When C on O's site in MgO (space group Fm-3m) (charge +3, spin 1/2, about Cs symmetry, nucleus: Mg with 5 O at 1.88 to 2.32 Å and 1 C at 1.97 Å, 1.97 Å from the atom with the most spin) is calculated with DD-PBE0 on HSE06 geometries (remark: this charge is never the stable one), the magnesium-25 quadrupole coupling constant eQV_zz/h is 9.95 MHz and the net spin within the atom's Voronoi cell is 0.064 electrons.